Simulation summary

1. orthorhombic BeOHF [Ima2, No. 46]: the learned potential PET-MAD, at its own relaxed structure and not DFT's volume per atom (ML potential) 9.56 A^3/atom, energy of formation ΔEf from a machine-learned interatomic potential -2.472 eV/atom, machine-learning force field (MLFF) energy above rival phases 10 meV per atom
2. tetragonal MnNi2P2 [P-4m2, No. 115]: the learned potential PET-OMATPES, at its own relaxed structure and not DFT's volume per atom (ML potential) 14.94 A^3/atom, energy of formation ΔEf from a machine-learned interatomic potential -0.421 eV/atom, machine-learning force field (MLFF) energy above rival phases 166 meV per atom
3. tetragonal V2WOs [P42/mmc, No. 131]: the learned potential PET-OMATPES, at its own relaxed structure and not DFT's volume per atom (ML potential) 14.36 A^3/atom, energy of formation ΔEf from a machine-learned interatomic potential -0.252 eV/atom, machine-learning force field (MLFF) energy above rival phases 64 meV per atom
4. cubic Ca3Ru4Ge4 [I-43m, No. 217]: the learned potential PET-MAD, at its own relaxed structure and not DFT's volume per atom (ML potential) 19.66 A^3/atom, energy of formation ΔEf from a machine-learned interatomic potential -0.577 eV/atom, machine-learning force field (MLFF) energy above rival phases -26 meV per atom